| compound | space group | case | functional | remark | result |
|---|---|---|---|---|---|
| orthorhombic BaHfS4Sr | Cmmm, orthorhombic | -0.5% biaxial strain in the (001) plane | DFT-r2SCAN | - | V/N 26.6 Å3/atom |
| Hf3Zr3PtSb2 | P-62m | -0.5% biaxial strain in the (11-20) plane | PET-OMat-S (machine-learned potential) | - | V/N 21.7 Å3/atom |
| orthorhombic CoNi2Ru | Imm2, orthorhombic | - | PET-OMat-S (machine-learned potential) | - | bulk modulus B 205 GPa |
| BaGa2P2O7 | R32 | - | DFT-HSE06 | doubtful: the cell's symmetry or starting geometry may have kept it from a lower structure | ρ 3.664 g cm⁻³; mean nearest-neighbour distance 1.725 Å; a-axis lattice constant 4.970 Å; c lattice constant 28.65 Å; avg. NN distance at the P site (3 neighbors) 1.577 Å |
| Sn4S6SeTe | P3m1 | - | rev-vdW-DF2 | - | V/N 24.5 Å3/atom |
| cubic CdCu7 | Fm-3m, cubic | - | r2SCAN-L | - | density of electronic states g(E) within roughly 0.2 eV on either side of the Fermi level 0.316 states/eV per atom |
| MgV5O12 | C2 | -1% uniaxial strain along [100] | MACE-MPA-0 (machine-learned potential) | - | elastic strain energy 0.239 meV/atom; σ (uniaxial, tension positive) -0.524 GPa |
| orthorhombic MgPb2Se3 | Immm, orthorhombic | - | DFT-HSE06 | - | V/N 26.5 Å3/atom |